Simulation summary

tetragonal CSi3 [P-4m2, no. 115], point defect C_{i}^×, 32-atom cell, Si-rich | PBE+D3 (remark: doubtful: it includes the strain energy of another functional's geometry) | defect formation enthalpy ΔHf 0.09 eV
ilmenite NaSbO3, (11-20) facet, 8.0 Å film | GGA-PBEsol | specific surface energy 1.14 J m⁻²